Calculated properties

r2SCAN+rVV10 predicts that BiInCo₂ (No. 4) (pressurized to 4 GPa) (remark: doubtful) has a DOS within ~0.2 eV of EF of 0.620 states/eV per atom.
GGA-PBEsol predicts that EuZnSi (Immm) (-1.6% biaxial strain in the (100) plane) has a DOS within ~0.2 eV of EF of 1.647 states/eV per atom, an electron spin polarization in an energy window around EF of 87.95 % and a maximum atom-resolved spin moment of 6.491 μB.
r2SCAN meta-GGA predicts that perovskite CaPdH3 (Pm-3m) has a DOS within ~0.2 eV of EF of 0.130 states/eV per atom.
MS2 predicts that AlMg (No. 166) (+1.5% [11̄00] uniaxial strain, lateral dimensions fixed) has a DOS within ~0.2 eV of EF of 0.415 states/eV per atom and a Fermi velocity averaged over the Fermi surface of 11.46 10⁵ m/s.